Crystal; Case; Theory; Result
second saddle point on the path by which F⁻ cleaves the Si–O bond of the SiGe model compound Si(GeH₃)₃-OH in water; "3 further explicit waters, etchant at 1 mol/L, associative path; at this point: Si-O breaks and 2 H transfers"; B3LYP-D4/C-PCM; "Si-O bond distance (bond to the leaving group) 2.546 Å; abs(ν_imag) 899 cm^-1"
transition state 2 of the Si(OSiH₃)F₂-OSiH₃ + OH⁻ reaction in aqueous solution (Si–O scission, cluster model of SiO₂); "2 further explicit waters, etchant at 1 mol/L, associative path; at this point: Si-O breaks"; B3LYP-D4/C-PCM; "Si-O bond distance (bond to the leaving group) 2.547 Å; abs(ν_imag) 82 cm^-1"
Si(OH)₃-OSi(CH₃)₃(aq); before the bond indicated by the dash is attacked; B3LYP-D4/C-PCM; Si-O bond distance (bond to the leaving group) 1.610 Å
the third transition state in the aqueous cleavage of the Si-O bond of Si(OH)2F-OH by F⁻ with NH4⁺; "3 further explicit waters, etchant at 1 mol/L, its parts already together, associative path; at this point: Si-O breaks and H transfer"; B3LYP-D4/C-PCM; "Si-O bond distance (bond to the leaving group) 2.227 Å; abs(ν_imag) 168 cm^-1"
SiF₃-OSiH₃ + F⁻ in water, first intermediate of Si-O bond cleavage (cluster model of SiO₂); "4 further explicit waters, etchant at 1 mol/L, associative path; at this point: adduct"; B3LYP-D4/C-PCM; Si-O bond distance (bond to the leaving group) 1.658 Å
1st TS for Si-O cleavage with H₂F₃⁻(aq) as the etching species and the Si(OSiH₃)₂(OH)-OH cluster standing in for SiO₂; "3 further explicit waters, etchant at 1 mol/L, associative path; at this point: Si-F forms and H transfer"; B3LYP-D4/C-PCM; "Si-O bond distance (bond to the leaving group) 1.698 Å; abs(ν_imag) 136 cm^-1; Si···F distance for the bond being formed 2.154 Å; ∠(incoming group···central atom–leaving group) 179 degrees"
the reactant complex of the gas-phase reaction Si(OCH3)3(CH2CH2CH3) + cyclo[NHSiH2NHSiH2] → Si(OCH3)2(CH2CH2CH3)(NHSiH2NHSiH2OCH3); "singlet; second reactant: a molecular model of a silazane ring of two Si; surface modeled: silicon nitride"; ωB97X-D3(BJ); "interatomic distance R(Si-O) for the bond cleaved during the reaction 1.64 Å; Mayer bond index of the Si-O bond that the reaction cleaves 1.13; interatomic distance R(Si-N) for the bond cleaved during the reaction 1.73 Å; Mayer bond index of the Si-N bond that the reaction cleaves 1.04; silicon–nitrogen distance for the bond that the reaction forms 3.42 Å; Si-N Mayer bond order (bond formed by the reaction) 0.03"
reactant complex of the gas-phase reaction Hf(CH3O)3Cp + cyclo[NHSiH2NHSiH2] → Hf(NHSiH2NHSiH2OCH3)(CH3O)2Cp; "singlet; second reactant: a molecular model of a silazane ring of two Si; surface modeled: silicon nitride"; ωB97X-D3(BJ); "silicon–oxygen distance for the bond that the reaction forms 1.92 Å; Si-O Mayer bond order (bond formed by the reaction) 0.48"
second transition state in the aqueous cleavage of the Si-O bond of Si(OSi(OH)3)2(OH)-OSi(OH)3 (a cluster model of SiO2) by H3PO4; "3 further explicit waters, etchant at 1 mol/L, associative path; at this point: H transfer"; B3LYP-D4/C-PCM; "Si-O bond distance (bond to the leaving group) 1.843 Å; abs(ν_imag) 535 cm^-1"
transition state of the gas-phase ligand exchange Co(acac)2 + SiH2I2 → Co(acac)I + SiH2IOC(CH3)(CHC(CH3)(O)); "quartet path, step 2 of 2; acac: acetylacetonate"; ωB97X-D3(BJ); "silicon–oxygen distance for the bond that the reaction forms 1.82 Å; Si-O Mayer bond order (bond formed by the reaction) 0.66"
second transition state for Si–O bond cleavage in SiF₃-OSiH₃ (SiO₂ cluster model) by HF in aqueous solution; "6 further explicit waters, etchant at 1 mol/L, associative path; at this point: Si-O forms"; B3LYP-D4/C-PCM; "Si-O bond distance (bond to the leaving group) 1.668 Å; abs(ν_imag) 53 cm^-1; Si···O distance for the bond being formed 2.748 Å; ∠(incoming group···central atom–leaving group) 77 degrees"
second intermediate in the aqueous cleavage of the Si-O bond of Si(OH)2-O in the ring Si(OH)2O(SiH2O)4 (a cluster model of SiO2) by two HF; "3 further explicit waters, etchant at 1 mol/L, its parts already together, associative path; at this point: adduct"; B3LYP-D4/C-PCM; "Si-O bond distance (bond to the leaving group) 1.870 Å; Si–F bond distance (new bond) 1.702 Å; angle of the new bond relative to the bond to the leaving group 179 degrees"
second transition state in the aqueous cleavage of the Si-O bond of SiF3-OHf(OH)3 (a cluster model of a silicate of Hf) by acid hydrolysis with H3O⁺; "3 further explicit waters, etchant at 1 mol/L, associative path; at this point: 2 H transfers"; B3LYP-D4/C-PCM; "Si-O bond distance (bond to the leaving group) 1.675 Å; abs(ν_imag) 594 cm^-1"
first intermediate in the aqueous cleavage of the Si-O bond of SiF-O at a corner of the cube Si8O12, whose other corners bear H (a cluster model of SiO2) by HF2⁻; "3 further explicit waters, etchant at 1 mol/L, associative path; at this point: adduct"; B3LYP-D4/C-PCM; Si-O bond distance (bond to the leaving group) 1.753 Å
second transition state in the aqueous cleavage of the Si-O bond of Si(CH2Cl)(CH3)2-OSiH3 (a cluster model of a silylated oxide or low-k film) by water; "3 further explicit waters, in pure water, associative path; at this point: H transfer"; B3LYP-D4/C-PCM; "Si-O bond distance (bond to the leaving group) 1.864 Å; abs(ν_imag) 501 cm^-1"
second transition-state structure for breaking the Si-O bond between Si(OH)₂F and OSi(OH)₃ in a SiO₂ cluster model through acid hydrolysis by H₃O⁺ in aqueous solution; "6 further explicit waters, etchant at 1 mol/L, associative path; at this point: H transfer"; B3LYP-D4/C-PCM; "Si-O bond distance (bond to the leaving group) 1.854 Å; abs(ν_imag) 367 cm^-1"